Computed values

| Crystal | Symmetry | Functional | Result |
|---|---|---|---|
| HfAu4Al3 | R-3m | DFT-r2SCAN | computed band gap including spin-orbit coupling 0.00 eV |
| K2PaNpN4 | P2/m | DFT-r2SCAN | net magnetic moment μ 0.2 Bohr magnetons per atom |
| K2Li2PaTe4 | C2/m | r2SCAN+rVV10 | EFG Vzz (K) -0.43 ×10²¹ V/m²; ηQ(K) 0.29; K quadrupolar coupling magnitude 0.630 MHz; max. NQR freq. (K) 0.319 MHz; EFG Vzz (Li) -0.026 ×10²¹ V/m²; ηQ(Li) 0.78 |
| V14MoRu | P4/mmm | DFT-r2SCAN | saturation magnetic polarisation Js 0.14 T; spin polarization of the density of states at the Fermi level -20 % |